{"formula": "InGa2Al3N6", "sg": "#156", "case": "Zn incorporated on the Al sublattice (Zn_{Al}) (site 1 of 3), 1 in 9", "xc": "DFT (PBEsol)", "remark": "doubtful", "total magnetization of the cell [Bohr magnetons]": 0.223, "maximum spin magnetic moment on a single atom [Bohr magnetons]": 0.039}
{"formula": "Mg5ZnO6", "sg": "#12", "case": "neutral Mg vacancy defect (v_{Mg}) (site 3 of 3), 24-atom cell", "xc": "DFT (PBEsol)", "total magnetization of the cell [Bohr magnetons]": 1.999, "maximum spin magnetic moment on a single atom [Bohr magnetons]": 0.172}
{"formula": "Y2TaNbO8", "sg": "#5", "case": "N incorporated on the O sublattice (N_{O}) (site 1 of 4), 1 in 16", "xc": "r2SCAN meta-GGA", "total magnetization of the cell [Bohr magnetons]": 1, "maximum spin magnetic moment on a single atom [Bohr magnetons]": 0.583}
{"formula": "Mo2Se3Te", "sg": "#164", "case": "Br incorporated on the Te sublattice (Br_{Te}), 1 in 6", "xc": "PBE+D3(BJ)", "remark": "doubtful", "total magnetization of the cell [Bohr magnetons]": 0.249, "maximum spin magnetic moment on a single atom [Bohr magnetons]": 0.058}
{"formula": "beta-Ge3N4", "sg": "#176", "case": "neutral N vacancy defect (v_{N}) (site 2 of 2), 28-atom cell", "xc": "DFT (PBE)", "remark": "doubtful", "total magnetization of the cell [Bohr magnetons]": 0.455, "maximum spin magnetic moment on a single atom [Bohr magnetons]": 0.035}
{"formula": "corundum-type In2O3", "sg": "#167", "case": "N incorporated on the O sublattice (N_{O}), 8.33% N", "xc": "DFT (PBEsol)", "total magnetization of the cell [Bohr magnetons]": 0.998, "maximum spin magnetic moment on a single atom [Bohr magnetons]": 0.501}
{"formula": "ZnGa2O4 spinel", "case": "N incorporated on the O sublattice (N_{O}), 12.5% N", "xc": "PBE+D3(BJ)", "total magnetization of the cell [Bohr magnetons]": 1, "maximum spin magnetic moment on a single atom [Bohr magnetons]": 0.222}
{"formula": "Ni6MnO8", "sg": "#166", "case": "neutral Mn on the Ni site (Mn_{Ni}) (site 2 of 2), 30-atom cell", "xc": "DFT (PBE)", "remark": "doubtful", "total magnetization of the cell [Bohr magnetons]": 3}
{"formula": "InGa3Al4N8", "sg": "#6", "case": "neutral Al vacancy defect (v_{Al}) (site 1 of 4), 32-atom cell", "xc": "DFT (PBEsol)", "remark": "doubtful: the moment doesn't fit the electron count, so bands are partly filled on this k-mesh", "total magnetization of the cell [Bohr magnetons]": 1.701, "maximum spin magnetic moment on a single atom [Bohr magnetons]": 0.434}
{"formula": "Cd3Zn3S5Se", "sg": "#156", "case": "neutral Zn vacancy defect (v_{Zn}) (site 1 of 3), 36-atom cell", "xc": "DFT (PBEsol)", "remark": "doubtful: the moment doesn't fit the electron count, so bands are partly filled on this k-mesh", "total magnetization of the cell [Bohr magnetons]": 1.111, "maximum spin magnetic moment on a single atom [Bohr magnetons]": 0.137}
{"formula": "B-Ta2O5", "case": "N incorporated on the O sublattice (N_{O}) (site 1 of 3), 10% N", "xc": "vdW-DF-cx", "total magnetization of the cell [Bohr magnetons]": 1, "maximum spin magnetic moment on a single atom [Bohr magnetons]": 0.630}
{"formula": "Li3FeF6", "sg": "#162", "case": "neutral F vacancy defect (v_{F}), 30-atom cell", "xc": "vdW-DF-C09", "total magnetization of the cell [Bohr magnetons]": 14, "maximum spin magnetic moment on a single atom [Bohr magnetons]": 4.057}
{"formula": "Ga2AlP3", "sg": "#156", "case": "neutral Al vacancy defect (v_{Al}) (site 1 of 2), 36-atom cell", "xc": "DFT (PBEsol)", "remark": "doubtful", "total magnetization of the cell [Bohr magnetons]": 0.121, "maximum spin magnetic moment on a single atom [Bohr magnetons]": 0.021}
{"formula": "SbI3Cl8", "sg": "#2", "case": "Se incorporated on the Cl sublattice (Se_{Cl}) (site 2 of 4), 1 in 24", "xc": "PBE+D3", "total magnetization of the cell [Bohr magnetons]": 1.002, "maximum spin magnetic moment on a single atom [Bohr magnetons]": 0.421}
{"formula": "GeBi2S2Te2", "case": "Br incorporated on the S sublattice (Br_{S}) (6-fold site) in a sheet, 1 in 8", "xc": "HSE03", "remark": "doubtful", "total magnetization of the cell [Bohr magnetons]": 0.001, "maximum spin magnetic moment on a single atom [Bohr magnetons]": 0.000}
{"formula": "Ba2ZrRuO6", "sg": "#123", "case": "Cs incorporated on the Ba sublattice (Cs_{Ba}), 1 in 8", "xc": "HSEsol", "remark": "doubtful", "total magnetization of the cell [Bohr magnetons]": 9.223}
{"formula": "TiSn2Se6", "sg": "#164", "case": "In incorporated on the Sn sublattice (In_{Sn}), 12.5% In", "xc": "PBE0", "remark": "doubtful", "total magnetization of the cell [Bohr magnetons]": 1}
{"formula": "In2Sc2Cd2O7N", "sg": "Pm", "case": "middle pair", "xc": "DFT (PBE)", "total magnetization of the cell [Bohr magnetons]": 2, "maximum spin magnetic moment on a single atom [Bohr magnetons]": 0.634}
{"formula": "Ba2ZrTiO6", "sg": "#225", "case": "neutral Zr vacancy defect (v_{Zr}), 40-atom cell", "xc": "DFT (PBEsol)", "remark": "doubtful: the moment doesn't fit the electron count, so bands are partly filled on this k-mesh", "total magnetization of the cell [Bohr magnetons]": 3.334, "maximum spin magnetic moment on a single atom [Bohr magnetons]": 0.330}
{"formula": "SiGe", "sg": "#156", "case": "Co incorporated on the Si sublattice (Co_{Si}) (site 1 of 3), 1 in 12", "xc": "DFT (PBE)", "remark": "doubtful: the moment doesn't fit the electron count, so bands are partly filled on this k-mesh", "total magnetization of the cell [Bohr magnetons]": 0.778, "maximum spin magnetic moment on a single atom [Bohr magnetons]": 0.637}
{"formula": "MgZnO2", "sg": "#156", "case": "neutral Mg vacancy defect (v_{Mg}) (site 3 of 3), 36-atom cell", "xc": "WC", "remark": "doubtful: the moment doesn't fit the electron count, so bands are partly filled on this k-mesh", "total magnetization of the cell [Bohr magnetons]": 1.899, "maximum spin magnetic moment on a single atom [Bohr magnetons]": 0.354}
{"formula": "willemite-II Si3N4", "sg": "I-43d", "case": "V substituting for Si, 1 in 12", "xc": "DFT (PBEsol)", "total magnetization of the cell [Bohr magnetons]": 1, "maximum spin magnetic moment on a single atom [Bohr magnetons]": 0.908}
{"formula": "GaNbC2", "sg": "#186", "case": "neutral C vacancy defect (v_{C}) (next to 1 Ga and 3 Nb), 32-atom cell", "xc": "DFT (PBE)", "remark": "doubtful", "total magnetization of the cell [Bohr magnetons]": 0.375, "maximum spin magnetic moment on a single atom [Bohr magnetons]": 0.052}
{"formula": "TaCo2", "sg": "#227", "case": "Ni incorporated on the Co sublattice (Ni_{Co}), 1 in 16", "xc": "r²SCAN+rVV10", "remark": "doubtful", "total magnetization of the cell [Bohr magnetons]": 22.01}